GeLa₄Li₄Si₅ in No. 8; PET-MAD-S 1.6 (machine-learned potential); bulk modulus: 61 GPa
K2TaNbO6 in P4/mmm; MACE-MPA-0 (machine-learned potential); bulk modulus: 167 GPa